Simulation summary

V_O with NH added, near the amorphous Al2O3/amorphous InGaZn4O7 interface, 0.1 angstroms inside the Al2O3 (amorphous) from interface 1; HISS (remark: one site in one model; the passivant doesn't stay bonded at the defect; includes a wider rearrangement of the stack; the same calculation in HSE06 missed its lab check); transition level above valence band of amorphous InGaZn4O7 (+2/0): 1.97 eV
Sc/Nb-codoped HfO2 in the antipolar Pbca phase, 12.5 cation% Sc and 12.5 cation% Nb, fully relaxed, single Hf24Sc4Nb4O64 SQS; LDA (remark: not checked against measurements); shortest edge of the pseudocubic cell: 4.922 Å; middle edge of the pseudocubic cell: 4.983 Å; longest edge of the pseudocubic cell: 5.155 Å
a-InGaZnO (In:Ga:Zn = 4:1:1), In atom (bonded to 5 O; 3.50 Å from the defect) at an O vacancy holding one H (charge -1; as H on metal; the missing O was bonded to 2 In, 1 Ga and 1 Zn; nearest metals Zn at 1.8 Å, In at 1.8 Å, Zn at 2.5 Å, In at 2.7 Å and In at 3.5 Å); LAK on r²SCAN geometries (remark: such values missed their lab check, which had only other elements; a learned potential made the glass; it may ionize in a larger cell; metals trap two of the electrons, and in HSE06 such forms are almost never as stable as charge +1); quadrupole coupling C_Q of ¹¹⁵In: -238 MHz
Ga-doped wurtzite AlN with Ga on 8.33% of cation sites, zero stress, single Al44Ga4N48 SQS, homogeneous polarization switching via the nonpolar h-BN-like phase; r²SCAN (remark: the same calculation in r2SCAN+rVV10 missed its lab check; real films switch at far lower fields); intrinsic coercive field from the path's steepest slope (forward): 35.0 MV/cm; intrinsic coercive field from the path's steepest slope (backward): 34.8 MV/cm